DFT results

Compound, Space group, System, Method, Electron work function [eV]
AlGeTa(010) surface, "Fdd2, orthorhombic", -, DFT (r2SCAN), 3.93
B33 HfPt(110) surface, -, -, DFT (r2SCAN), 4.42
LuSbTi(001) surface, "I4/mmm, tetragonal", -, DFT (r2SCAN), 2.63
Cu4Ni3Zn(31-1) surface, "C2/m, monoclinic", -, DFT (r2SCAN), 4.90
Al4Cu15Ge(113) surface, "P4/mmm, tetragonal", -, DFT (r2SCAN), 4.67
Ag2AuMg(114) surface, "I4/mmm, tetragonal", -, DFT (r2SCAN), 4.17
ZrSi2-type Ge2Lu(130) surface, -, -, DFT (r2SCAN), 4.09
CCrV3(10-2) surface, "C2/m, monoclinic", treated as non-magnetic, DFT (r2SCAN), 4.09